Calculated properties

Formula, Symmetry, System, Functional, Remark, Result
ordered Ga0.125Al0.875N, "Cm, no. 8", "Ar interstitial, chemically ordered alloy", DFT (r2SCAN), the guest may have taken a host atom's site, Bader charge of the Ar atom in charge state +3 -0.14 e
Bi1 Sb1 Te3, "P2/m, no. 10", "Ar interstitial, chemically ordered alloy", r2SCAN+rVV10, -, Bader charge of the Ar atom in charge state 0 -0.11 e